| crystal | symmetry | case | theory | result |
|---|---|---|---|---|
| trigonal Cu2In3 | P-3m1, no. 164 | - | HSE06 | formation energy 0.0 eV per atom |
| rhombohedral NiCoO2 | R-3m, no. 166 | (0001) biaxial strain, ε = +3.6% | MACE-MPA-0 (machine-learned potential) | energy relative to the unstrained cell 13.59 meV/atom; mean in-plane stress, positive in tension 4.218 GPa |